Simulation summary

DD-RSH-CAM gives Fe on Ga's site in zinc-blende GaAs [F-43m] (remark: this method missed its lab check) a max. stable charge state q of 0.00 e and a lowest stable net charge of -1 e.
ωB97X-D3(BJ) gives the vapor-phase ligand metathesis of Ta(CH3)3Cl2 with BH3 giving TaH(CH3)3Cl and BH2Cl a bond length r(Ta–Cl) (reactant 1, reacting bond) of 2.33 Å, a Mayer bond order of the first reactant's reacting tantalum–chlorine bond of 1.11, a q_Hirshfeld(Ta) in the first reactant of 0.68 e, a reacting B-H bond distance in reactant 2 of 1.20 Å, a Mayer bond order of the reacting B-H bond in the second reactant of 0.98 and a Hirshfeld charge of the boron atom in the second reactant of 0.18 e.
r²SCAN+rVV10 gives 5-atom platinum cluster on the (100) surface of copper (no chemical reaction with the support) (remark: this method missed its lab check; a larger cell may hold a lower, longer shape) an energy of the heaped or upright form less the flat-lying form of 1.59 eV.
RPBE on r²SCAN geometries predicts that Au-for-Ta substitution in amorphous Cu50Ta50 (avg. over sites) (remark: the same calculation in r2SCAN missed its lab check; a learned potential made the glass; only 2 sites gave a value; sites were chosen for an easy hop of the host's atom) has a vacancy-mechanism activation energy referenced to Ta self-diffusion, ΔE_m − E_b with E_b positive for attraction of -0.02 eV.
r²SCAN+rVV10 predicts that one NH3 molecule in a-SiO2 with OH:Si = 1:6 (Si36O75H6 cell) (in the ring of 11 Si and 11 O forming one cell's limiting constriction, whose centre lies 2.04 Å from the nearest atom of the undistorted network, shortest contact 2.18 Å for H···O) (remark: the glass is a bond-switching model; one of the path's saddles is unconfirmed, so the barrier may be too low; a lower path may be missing) has a length of the activated jump of 2.6 Å, a net displacement of the most displaced host atom in the barrier-crossing event of 1.5 Å, an energy barrier for that single jump from its higher-energy side at coarser settings of 0.18 eV and a saddle-point energy of that single hop relative to its lower-energy endpoint (lower-precision settings) of 0.25 eV.
DFT-PBEsol gives Si-doped antipolar orthorhombic Pbca ZrO2 with 6.25% of the cation sites occupied by Si (+2% biaxial strain relative to the polar phase's (001) plane, lowest-energy orientation for this phase, one Zr30Si2O64 SQS cell) (remark: not checked against measurements) a total energy minus that of the monoclinic film of 105.4 meV per formula unit.
rev-vdW-DF2 on r²SCAN+rVV10 geometries predicts that the reaction Si-O + NH3 → Si-NH2 + H-O of one molecule with one Si-O bond in a-SiOC (9 at.% C, H-free, Si42C10O64 supercell) (site selected as typical, Si–O distance 1.61 Å, first shell of 4 O for the attacked Si and 2 Si for the leaving O, Si–O–Si = 122°) (remark: the same calculation in r2SCAN+rVV10 missed its lab check on reaction energies; the glass is a bond-switching model; other bonds change too) has an energy of the product minus that of the free molecule plus the empty glass of 1.01 eV.
r²SCAN+rVV10 gives the reaction O-H* + Ru(acac)3 → O-Ru(acac)2* + Hacac (Ru(acac)3 = tris(acetylacetonato)ruthenium) on β-Si3N4(0001) surface terminated with 6.0 OH nm⁻² and 6.0 NH nm⁻² (slab cell with a surface area of 1.50 nm²) (remark: the saddle covers only part of the step; the slab has a lower form) a net Bader charge of the reacting H atom at the TS of 0.66 e and a net Bader charge of the reacting Ru atom at the TS of 1.65 e.